Simulation summary

perovskite compound KNbO3, (001) epilayer, +3% equibiaxial strain, Amm2, pseudocubic axes chosen so that a ≤ b by PBEsol on r2SCAN+rVV10 geometries (remark: not checked against measurements) => mean Born effective charge of K along a 1.20 e, mean Born effective charge of K along b 1.20 e, mean Born effective charge of K along c 1.15 e, mean Born effective charge of Nb along a 6.52 e, mean Born effective charge of Nb along b 6.52 e, mean Born effective charge of Nb along c 8.48 e